| Compound | Symmetry | System | Functional | Distance from Fe to O (the nearest O) [Å] | Stretching force constant between Fe and O (the nearest O) [eV/Å²] | Distance from Fe to O (the 2nd to 3rd nearest O) [Å] | Stretching force constant between Fe and O (the 2nd to 3rd nearest O) [eV/Å²] | Distance from Fe to O (the 4th nearest O) [Å] | Stretching force constant between Fe and O (the 4th nearest O) [eV/Å²] |
|---|---|---|---|---|---|---|---|---|---|
| wurtzite ZnO | P63mc | interstitial Fe, charge +3, 5 unpaired electrons | DFT-PBEsol | 1.84 | 14.0 | 1.90 | 9.7 | 1.98 | 6.0 |